First-principles data

Task: estimate the r2SCAN result for Mg2Rh5SnP2 (P4/mbm).
Answer: absorption of a small sphere in water (400 to 700 nm) 17 μm²/μm³ and absorption of a small sphere in water (700 to 1350 nm) 5.7 μm²/μm³

Task: estimate the r2SCAN result for Al5Ge (Cmmm).
Answer: absorption of a small sphere in water (400 to 700 nm) 2.4 μm²/μm³ and absorption of a small sphere in water (700 to 1350 nm) 0.88 μm²/μm³